DFT results

Sc8C3N (R-3m) | DFT (r2SCAN) | orbital-resolved DOS at E_F for Sc 3d (eV⁻¹ per Sc atom): 0.56 | orbital-resolved DOS at E_F for C 2p (eV⁻¹ per C atom): 0.024 | orbital-resolved DOS at E_F for N 2p (eV⁻¹ per N atom): 0.010
BaSr2Ge4 (Immm) | DFT (r2SCAN) | real part of the dielectric function at 633 nm: 8.1 | ε_2 at 633 nm: 8.6
TiCoGe (P-62m) | DFT (r2SCAN) | absolute value of the nuclear quadrupole coupling constant of cobalt: 9.29 MHz | highest nuclear quadrupole resonance frequency of cobalt: 1.95 MHz
Ba2Fe11Ge2O22 (P-3m1) | r2SCAN+U | barium electric field gradient (V_zz): 3.08 ×10²¹ V/m² | quadrupole asymmetry parameter for barium: 0.00 | absolute value of the nuclear quadrupole coupling constant of barium: 17.6 MHz | highest nuclear quadrupole resonance frequency of barium: 8.79 MHz | germanium electric field gradient (V_zz): 9.28 ×10²¹ V/m² | quadrupole asymmetry parameter for germanium: 0.00
NaTlS2 (R-3m) | r2SCAN + SOC | valence-band spin splitting: 0.00 meV | valence-band spin-splitting coefficient α: 0.00 eV Å | spin-splitting energy ΔE (CB): 0.00 meV | spin-splitting strength α in the conduction band: 0.00 eV Å
FeCr(PO4)2 (P21/m) | r2SCAN+U | elastic modulus c46: 7.5 GPa
BaCuMnS3 (Cmcm) | DFT (r2SCAN) | magnetization: 0.38 T | spin polarization P at the Fermi energy: 97 %
CuMg2Se3 (P63/mcm) | DFT (r2SCAN) | orbital-resolved DOS at E_F for Cu 3d (eV⁻¹ per Cu atom): 0.61 | orbital-resolved DOS at E_F for Se 4p (eV⁻¹ per Se atom): 0.55
FeGa2O4 (I41/amd) | r2SCAN+U | Ga–O nearest-neighbor distance: 1.99 Å | Fe–O nearest-neighbor distance: 2.01 Å
CoIr2Te6 (C2/m) | DFT (r2SCAN) | electron occupation of the 5p subshell per tellurium atom: 4.1 | E_F-referenced center of mass of the occupied Te 5p partial DOS: -3.92 eV
KUCl5 (C2/c) | r2SCAN+U shifted to the HSE06 gap | static index of refraction (electronic only): 1.65 | high-frequency dielectric constant: 2.72 | refractive index at 589 nm: 1.68 | Δn (long-wavelength limit): 0.060 | birefringence at a wavelength of 589 nm: 0.066 | ν_d: 32
Cs3Zn2PaO6 (P-3m1) | DFT (r2SCAN) | electron occupation of the 5f subshell per protactinium atom: 1.5 | mean energy of the filled protactinium 5f states measured from the valence band edge: -1.62 eV | electron occupation of the 2p subshell per oxygen atom: 5.0 | mean energy of the filled oxygen 2p states measured from the valence band edge: -1.83 eV
BaAtF (P4/nmm) | r2SCAN+rVV10 | density-of-states mass of conduction electrons: 0.52 m_e | effective density of states in the conduction band at room temperature: 9.4e+18 per cm³ | ΔE to next CB: 0.19 eV | effective mass of a hole (m*_h): 1.6 m_e | effective hole mass for density of states calculations: 3.5 m_e | effective density of states in the valence band at room temperature: 1.6e+20 per cm³
C2H12F5N6Sb (C2/m) | r2SCAN+rVV10 shifted to the HSE06 gap | direct absorption onset at α = 1 μm⁻¹: 6.43 eV | calculated E_onset − E_g: 0.15 eV | direct absorption onset at α = 10 μm⁻¹: 6.65 eV | α_direct at λ = 589 nm: 0.00 per μm | ideal PCE at 0.5 μm absorber thickness (direct transitions only): 0.0 %
HgZnS2 (Pna21) | DFT (r2SCAN) | B/G ratio: 2.87 | v_l: 4.04 km s⁻¹ | transverse wave speed c_T: 1.97 km s⁻¹ | average sound velocity: 2.21 km s⁻¹ | Θ_D: 233 K | lower limit of lattice thermal conductivity: 0.56 W/mK
Mg3NbPt12 (P4/mmm) | DFT (r2SCAN) | ε″ (interband, 0.5 eV): 52 | ε″ (interband, 0.75 eV): 49 | ε″ (interband, 1 eV): 45 | ε″ (interband, 1.25 eV): 36 | ε″ (interband, 1.5 eV): 35 | ε″ (interband, 2 eV): 35
Ra2MnPuO6 (Fm-3m) | r2SCAN+U | Mn–O nearest-neighbor distance: 1.96 Å | Pu–O nearest-neighbor distance: 2.23 Å | Ra–O nearest-neighbor distance: 2.97 Å
YPuBr5 (P21/m) | r2SCAN+rVV10 | transport spin polarisation: 100 %
NbMnRuSn (F-43m) | DFT (r2SCAN) | magnitude of the spin contribution to the manganese magnetic moment in the presence of SOC: 3.46 μ_B | magnitude of the spin contribution to the ruthenium magnetic moment in the presence of SOC: 0.17 μ_B
Y5P4Te (Immm) | DFT (r2SCAN) | mean net atomic charge of Y from Bader analysis: 1.82 e | mean net atomic charge of P from Bader analysis: -1.93 e | mean net atomic charge of Te from Bader analysis: -1.39 e
Mg2Ir5InSi2 (P4/mbm) | DFT (r2SCAN) | absolute value of the nuclear quadrupole coupling constant of indium: 44.5 MHz | highest nuclear quadrupole resonance frequency of indium: 7.42 MHz | silicon electric field gradient (V_zz): -2.63 ×10²¹ V/m² | quadrupole asymmetry parameter for silicon: 0.64
BaW2O6 (C2/m) | r2SCAN+U | density: 7.08 g/cc
BaSrBiInO6 (P42/nnm) | DFT (r2SCAN) | density: 7.27 g/cc
Zr4Cr4MnFe3 (Amm2) | DFT (r2SCAN) | orbital-resolved DOS at E_F for Zr 4d (eV⁻¹ per Zr atom): 0.64 | orbital-resolved DOS at E_F for Cr 3d (eV⁻¹ per Cr atom): 0.60 | orbital-resolved DOS at E_F for Mn 3d (eV⁻¹ per Mn atom): 0.36 | orbital-resolved DOS at E_F for Fe 3d (eV⁻¹ per Fe atom): 0.46
Li4RhZrO6 (C2) | DFT (r2SCAN) | avg. spin mag. moment per Rh (own + induced): 1 μ_B
Y4CuAg (P4/mmm) | DFT (r2SCAN) | magnetization M: 0.00 μB per atom
FrTl5Br6 (C2/m) | r2SCAN+rVV10 | calculated band gap: 2.89 eV
Fe6Pd5Au (Immm) | DFT (r2SCAN) | magnitude of the spin contribution to the iron magnetic moment in the presence of SOC: 3.24 μ_B | magnitude of the spin contribution to the palladium magnetic moment in the presence of SOC: 0.35 μ_B | net spin magnetic moment including spin–orbit interaction: 20.41 μB per formula unit
Ti8Cu3Ag (P4/mmm) | DFT (r2SCAN) | Fermi-level density of states: 0.49 per eV per atom
Y3NiIr (C2/m) | DFT (r2SCAN) | elastic modulus c46: -8.6 GPa
V4ZnInC2 (P-6m2) | DFT (r2SCAN) | electron occupation of the 5p subshell per indium atom: 2.3 | E_F-referenced center of mass of the occupied In 5p partial DOS: -3.90 eV | electron occupation of the 2p subshell per carbon atom: 3.3 | E_F-referenced center of mass of the occupied C 2p partial DOS: -4.59 eV
Bi25O38 (P1) | DFT (r2SCAN) | effective density of states in the valence band at room temperature: 3.5e+20 per cm³ | VB1–VB2 splitting in the spin channel of the VBM: 0.51 eV | absolute energy difference between the majority- and minority-spin VBMs: 0.56 eV